Simulation summary

Calculations on Cd-doped AlAs (F-43m, 6.25% of Al sites substituted, 1.4×10²¹ cm⁻³) (periodic neutral impurities, r2SCAN lattice of the undoped host) with r2SCAN (remark: not checked against measurements) yield an average relative change in lattice parameter for an unconstrained cell of 0.411 %, a dopant lattice expansion coefficient β = (Δa/a)/N of 3.01 Å^3 and a calculated strain-only band gap change ΔEg on doping of 0.019 eV.

With r2SCAN+rVV10//rev-vdW-DF2, we obtain for bond scission in adsorbed SiI3OCH(CH3)2 yielding SiI2OCH(CH3)2* + I* on the Si/Ti-terminated (131) plane of the C54 polymorph of TiSi2 (Miller indices for a < b < c) (remark: not checked against measurements; an adsorbate has partly split) a reaction energy for separately adsorbed reactants and products of -1.32 eV.

With rev-vdW-DF2, we obtain for cleavage of MoO2Br2* into MoO2Br* + Br* on a tetragonal MoSi2(112) slab terminated by Si and pre-covered by 4.0 N(CH3)2 per nm² (slab area 1.24 × 10⁻¹⁴ cm² per cell) (remark: the saddle has no imaginary mode on a rigid slab; the surface itself rearranges) a Mo-Br bond length in the transition state (breaking bond) of 3.55 Å, a Bader charge on the adsorbate in the transition state (net) of -3.05 e and a zero-point vibrational energy correction to the forward reaction barrier of -0.01 eV.

Calculations on an ordered monolayer of the carboxylic acid C7HF5O2 (R-COOH → RCOO* + ½ H2, R = pentafluorophenyl) on clean NiAl(110) surface (3.46 × 10¹⁴ molecules/cm², 2 per cell) with rev-vdW-DF2 yield a ⟨N_bonds⟩ (molecule–surface) of 2 per molecule and an average O–Al bond length (molecule–surface) of 1.89 Å.

With r2SCAN, we obtain for an Ga atom inserted into amorphous W2C (seeded in the largest open-volume sites and relaxed, site-averaged) (remark: this method missed its lab check; a learned potential made the glass; an estimate, as the glass settled further at some sites; other atoms move most in some hops; single hops understate the barrier to diffusion) a solution energy at the saddle point of the lowest-barrier hop, relative to bulk Ga of 3.42 eV.

With r2SCAN on r2SCAN+rVV10 geometries, we obtain for a surface O atom (bonded to Si, and to Al of the adsorbate; 0.1 Å below the adsorbate-free surface's top heavy atom) beside reacted Al(NMe2)3 (turned into C6H19AlN3 (with H from the slab, on O)) on Si(100)(2×1) with 0.5 ML OH and 0.5 ML H paired on each dimer, with OH confined to one side of the row (surface coverage 0.85 nm⁻²) (remark: the surface is metastable, as it has a lower form; other products may be lower) a ground-state QTAIM charge of O of -1.64 e and an atoms-in-molecules (AIM) charge on O with the core vacancy present and its charge counted of -0.95 e.

Calculations on the Mg–Ge complex (Mg_Al–Ge_Al) in α-Al2O3 (charge 0, atom: O with 2 Al at 1.84 to 1.88 Å, 1 Ge at 1.92 Å and 1 Mg at 2.13 Å, 1.9 Å from the defect) with PBEsol ΔSCF on r2SCAN geometries (remark: such values missed their lab check) yield an O 1s BE shift vs. pristine crystal of 0.00 eV.

Calculations on SiH2Cl2* → SiH2Cl* + Cl* over Si-terminated TaSi2(10-12) in the presence of 7.9 CH3O per nm² (slab area 1.53 × 10⁻¹⁴ cm² per cell) with harmonic transition-state theory on r2SCAN+rVV10//rev-vdW-DF2 (remark: the same calculation in rev-vdW-DF2 missed its lab check on clean surfaces' barriers; the layer has a lower arrangement that the search missed; the saddle has no imaginary mode on a rigid slab; the surface itself rearranges; counts from the reactant's rearranged layer; the top may be too high, as its layer is in a higher form than the reactant's; the search may have missed a lower arrangement of the layer; may include a further rebuilding of the surface; a lower path, on which other bonds change too, may exist; the barrier may be too low, as DFT didn't follow the whole path) yield a log10(reaction probability per collision from the gas) at 300 °C, site blocking by the layer ignored of -10.4.

With binary-encounter-Bethe (BEB) theory on G0W0 levels//ωB97X-D3(BJ), we obtain for gaseous InH2F (name: fluorodihydridoindium) (remark: not checked against measurements) an energy of the electron-impact ionisation cross-section maximum of 96 eV.

With r2SCAN, we obtain for cleavage fracture along a (111) sheet of B_i defects in Co1 Si2 [Fm-3m] (CaF2-type structure, coverage 2.05 B nm⁻² or 1 per 4 2D primitive cells, neutral supercell, fracture between atomic layers separated by 1.53 Å, both surfaces Si-terminated, reference with B already in the crystal) a q_Bader(B) of -1.03 e, a shortest boron-silicon distance of 1.859 Å and a dilation normal to the plane of the sheet of 0.20 Å.

Calculations on an O atom (bonded to 2 Hf at 2.10 to 2.29 Å and 3 Ti at 2.14 to 2.40 Å; 3.3 Å from the defect's centre; 1.5 Å outside the electrode's outer plane that the polarization points towards) at F on O's site (3.8 Å into the orthorhombic Hf0.5Zr0.5O2 from the electrode's outer plane that the polarization points towards) in a stack of orthorhombic Hf0.5Zr0.5O2 capacitor with TiN(111) electrodes and an excess of 5.6 oxygen atoms per nm² with r2SCAN ΔSCF (remark: atoms' shifts narrowly missed their lab check; one small model of the interface; the oxide has a head-to-head domain wall) yield an EB(O 1s, with defect) − EB(O 1s, same atom without defect) of 0.06 eV.

Calculations on a random O atom in melt-quenched amorphous InGaZnO4 (quench rate 3 K/ps) (no defects introduced) with r2SCAN with a full core hole (remark: such values missed their lab check; a learned potential made the glass) yield a ⟨E_onset⟩ of O K-edge XAS over the 7 sites bound to 1 In and 2 Ga (σ = 0.25 Mb, 1 eV smearing, energy scale set by the measured ZnO peak) of 532.40 eV, a mean O K-edge NEXAFS onset of the 8 sites having 1 In, 1 Ga and 1 Zn as bonded neighbours (threshold of 0.25 Mb, spectra broadened by 1 eV and calibrated to the experimental peak of ZnO) of 531.96 eV, a mean O K-edge NEXAFS onset of the 4 sites having 1 In, 1 Ga and 2 Zn as bonded neighbours (threshold of 0.25 Mb, spectra broadened by 1 eV and calibrated to the experimental peak of ZnO) of 532.44 eV, a ⟨E_onset⟩ of O K-edge XAS over the 3 sites bound to 1 In and 3 Zn (σ = 0.25 Mb, 1 eV smearing, energy scale set by the measured ZnO peak) of 532.01 eV, a site-averaged O K-edge XANES centroid (64 sites, range 528–548 eV, broadening 1 eV, aligned to the experimental ZnO peak) of 538.54 eV and a lowest O K-edge XAS centroid among 64 sites (528–548 eV window, 1 eV broadening, aligned to the experimental peak of ZnO) of 537.67 eV.